{"formula": "SiH3N(CH3)2* → N(CH3)2* + SiH3* step on a mixed Ni/Si-terminated NiSi(111) slab carrying 1.9 co-adsorbed acac per nm²", "case": "1.54 nm² cell, acac: acetylacetonate", "xc": "RPBE//rev-vdW-DF2", "remark": "no saddle, and the path may rise further", "E_max(proposed path) − E(gas-phase reactant) [eV]": 1.14}
{"formula": "the reaction Al(iPr-amd)(C2H5)2* → Al(C2H5)2* + iPr-amd* on Al-terminated Ni2Al3(10-11)", "case": "iPr-amd: N,N'-diisopropylacetamidinate", "xc": "RPBE//rev-vdW-DF2", "remark": "no saddle was found on the path", "E_max(proposed path) − E(gas-phase reactant) [eV]": 1.12}
{"formula": "the reaction Ir(C2H4)2(Cp)* → Ir(cyclo[CCHCHCHCH])(C2H4)2* + H* on Ir(211) precovered with 7.7 CO per nm²", "case": "1.82 nm² cell", "xc": "optB88-vdW//rev-vdW-DF2", "remark": "the same calculation in rev-vdW-DF2 missed its lab check on clean surfaces' barriers; the barrier may be far too high, as the top wasn't joined to the reactant; any barrier to entering the layer is left out; no saddle, as the path falls straight to the products", "E_max(proposed path) − E(gas-phase reactant) [eV]": -0.46}
{"formula": "RhCl(PF3)2(ads) → Rh(PF3)2(ads) + Cl(ads) on Rh(111) at a B precoverage of 23.5 nm⁻²", "case": "cell cross-section 1.57 nm^2", "xc": "rev-vdW-DF2", "remark": "this method missed its lab check on clean surfaces' barriers; the layer has a lower arrangement that the search missed; the surface itself rearranges; the search may have missed a lower arrangement of the layer; no saddle, and the path may rise further", "E_max(proposed path) − E(gas-phase reactant) [eV]": -4.00}
{"formula": "the reaction SiHI3* → SiHI2* + I* on Sc/Si-terminated ScSi(010) (axes c < a < b)", "xc": "optB88-vdW//rev-vdW-DF2", "remark": "the same calculation in rev-vdW-DF2 missed its lab check; it probably has a faster way to split; no saddle, as the path falls straight to the products; a reactant or product has no intact minimum", "E_max(proposed path) − E(gas-phase reactant) [eV]": -4.42}
{"formula": "decomposition Mo((CH3)3CN)2(N(CH3)2)2(a) → Mo((CH3)3CN)(N(CH3)2)2(a) + (CH3)3CN(a) on pre-covered Mo(321), 5.4 CH3 nm⁻²", "case": "cell cross-section 1.67 nm^2", "xc": "r²SCAN+rVV10//rev-vdW-DF2", "remark": "the same calculation in rev-vdW-DF2 missed its lab check on clean surfaces' barriers; the barrier may be far too high, as the path may not begin at the reactant's lowest pose; the layer rearranges into a higher form than its reference, and a lower one may exist; the search may have missed a lower arrangement of the layer; no saddle was found on the path", "E_max(proposed path) − E(gas-phase reactant) [eV]": -1.71}
{"formula": "bond scission in MoO2Cl2* yielding MoO2Cl* + Cl* on Si-terminated Mo3Si(110) after adsorption of an additional 8.9 Si atoms nm⁻²", "case": "cell cross-section 1.35 nm^2", "xc": "optB88-vdW//rev-vdW-DF2", "remark": "the same calculation in rev-vdW-DF2 missed its lab check on clean surfaces' barriers; no saddle, as the path falls straight to the products", "E_max(proposed path) − E(gas-phase reactant) [eV]": -2.45}
{"formula": "reaction SiH4* → SiH3* + H* on Si-terminated MnP-type RhSi(011) (axes b < a < c) precovered with 4.4 PF3 per nm²", "case": "cell cross-section 1.58 nm^2", "xc": "RPBE//rev-vdW-DF2", "remark": "any barrier to entering the layer is left out; no saddle was found on the path", "E_max(proposed path) − E(gas-phase reactant) [eV]": 0.64}
{"formula": "reaction Al(CH3CH(CH2)CH3)2(Me-amd)* → Al(CH3CH(CH2)CH3)2* + Me-amd* on Al/Cu-terminated η2-CuAl(001) (axes b < c < a)", "case": "Me-amd: N,N'-dimethylacetamidinate", "xc": "RPBE//rev-vdW-DF2", "remark": "no saddle, as the path falls straight to the products; the top lies below the separated reactants or products", "E_max(proposed path) − E(gas-phase reactant) [eV]": 0.05}
{"formula": "reaction RuO4* → RuO3* + O* on Ru/Si-terminated CsCl-type RuSi(110) with 7.2 CH3 per nm² preadsorbed", "case": "cell cross-section 0.97 nm^2", "xc": "RPBE//rev-vdW-DF2", "remark": "the surface itself rearranges; no saddle, and the path may rise further", "E_max(proposed path) − E(gas-phase reactant) [eV]": -1.04}
{"formula": "the reaction PtCl2(CO)2* → PtCl(CO)2* + Cl* on Si-terminated PtSi(011) (axes b < a < c) precovered with 5.7 I per nm²", "case": "1.58 nm² cell", "xc": "RPBE//rev-vdW-DF2", "remark": "the barrier may be far too high, as the top wasn't joined to the reactant; any barrier to entering the layer is left out; no saddle, as the path falls straight to the products", "E_max(proposed path) − E(gas-phase reactant) [eV]": 2.14}
{"formula": "reaction Co(CO)3(NO)* → Co(CO)3* + NO* on the Al/Co termination of CoAl(110) precovered by CH3CH(CH2)CH3 at 2.2 per nm²", "case": "cell cross-section 0.91 nm^2", "xc": "optB88-vdW//rev-vdW-DF2", "remark": "the same calculation in rev-vdW-DF2 missed its lab check on clean surfaces' barriers; the layer rearranges into a higher form than its reference, and a lower one may exist; the barrier may be far too high, as the top wasn't joined to the reactant; no saddle, as the path falls straight to the products", "E_max(proposed path) − E(gas-phase reactant) [eV]": -2.58}
{"formula": "reaction Ti(N(CH3)2)2Cl2* → Ti(CH3NCH2)(N(CH3)2)Cl2* + H* on Al-terminated γ-TiAl(110) precovered with 3.7 N(CH3)2 per nm²", "case": "cell cross-section 1.37 nm^2", "xc": "RPBE//rev-vdW-DF2", "remark": "may include the slab's own magnetism; the program warned about an electronic state; no saddle was found on the path", "E_max(proposed path) − E(gas-phase reactant) [eV]": 2.19}
{"formula": "the reaction Zr(N(CH3)2)3(Cp)* → Zr(CH3NCH2)(N(CH3)2)2(Cp)* + H* on Si-terminated ZrSi2(021) (axes c < a < b)", "xc": "RPBE//rev-vdW-DF2", "remark": "no saddle was found on the path", "E_max(proposed path) − E(gas-phase reactant) [eV]": 1.62}
{"formula": "MoOCl4* dissociation into MoCl4* and O* on the Si-terminated (112) surface of tetragonal MoSi2 with 6.5 preadsorbed Cl atoms per nm²", "case": "cell cross-section 1.24 nm^2", "xc": "rev-vdW-DF2", "remark": "this method missed its lab check on clean surfaces' barriers; the surface itself rearranges; the layer rearranges into a higher form than its reference, and a lower one may exist; may include a further rebuilding of the surface; the barrier may be far too high, as the top wasn't joined to the reactant; any barrier to entering the layer is left out; no saddle, as the path falls straight to the products", "E_max(proposed path) − E(gas-phase reactant) [eV]": -0.62}
{"formula": "Al(C2H5)2–I bond-breaking step Al(C2H5)2I* → Al(C2H5)2* + I* on Al-terminated D023-ZrAl3(110)", "xc": "r²SCAN+rVV10//rev-vdW-DF2", "remark": "the same calculation in rev-vdW-DF2 missed its lab check; no saddle, as the path falls straight to the products; a reactant or product has no intact minimum; further bonds break past the saddle", "E_max(proposed path) − E(gas-phase reactant) [eV]": -1.87}
{"formula": "SiH4(ads) → SiH3(ads) + H(ads) on NbSi2(10-12) (Si termination, Cl precoverage 9.1 nm⁻²)", "case": "cell cross-section 1.53 nm^2", "xc": "RPBE//rev-vdW-DF2", "remark": "the layer has a lower arrangement that the search missed; the surface itself rearranges; the layer rearranges into a higher form than its reference, and a lower one may exist; the search may have missed a lower arrangement of the layer; may include a further rebuilding of the surface; the barrier may be far too high, as the top wasn't joined to the reactant; any barrier to entering the layer is left out; no saddle, as the path falls straight to the products", "E_max(proposed path) − E(gas-phase reactant) [eV]": 0.91}
{"formula": "the reaction I2* → 2 I* on W(110)", "xc": "rev-vdW-DF2", "remark": "this method missed its lab check; no saddle, as the path falls straight to the products; a reactant or product has no intact minimum", "E_max(proposed path) − E(gas-phase reactant) [eV]": -2.32}
{"formula": "the reaction Al(EtCp)(CH3)2* → Al(CH3)2* + (EtCp)* on Al-terminated NiAl(100)", "xc": "RPBE//rev-vdW-DF2", "remark": "no saddle, as the path falls straight to the products; the top lies below the separated reactants or products", "E_max(proposed path) − E(gas-phase reactant) [eV]": -1.04}